{"compound": "AgIr(SO₄)₂", "space_group": "C2/m", "system": "Sr_Ag", "method": "r2SCAN with HSE06 band edges", "remark": "further charges may be stable", "(+/0) CTL above the VBM [eV]": 2.48, "donor ionization energy (+/0) [eV]": 1.14}
{"compound": "h-boron nitride", "system": "Taᵢ", "method": "r2SCAN+rVV10 with HSE06 band edges", "(2+/+) CTL above the VBM [eV]": 1.99, "(2+/+) CTL below the CBM [eV]": 3.53, "(+/0) CTL above the VBM [eV]": 2.98, "donor ionization energy (+/0) [eV]": 2.54, "acceptor ionization energy (0/−) [eV]": 4.54, "(0/−) CTL below the CBM [eV]": 0.98}